Crystal & Symmetry & Case & Method & Remark & Substitution energy [eV] \\
\hline
monoclinic CrCoCu$_{2}$O$_{4}$ & C2/m & gallium on the chromium site, 1-in-4 replacement & HSE06 & - & 1.2 \\
tetragonal In$_{2}$CuAu$_{9}$ & P4/mmm & platinum on the gold site (site 3 of 4), 1-in-18 replacement & r2SCAN & doubtful & -0.5 \\
trigonal TaSi$_{2}$ & P3$_{2}$12 & molybdenum on the tantalum site, 1-in-9 replacement & HSE06 & - & 0.2 \\
orthorhombic Al$_{6}$Cu$_{2}$Ni$_{3}$Co & Amm2 & silicon on the aluminum site (next to 6 Al, 2 Cu and 6 Ni), 1-in-12 replacement & SOGGA & - & 0.1 \\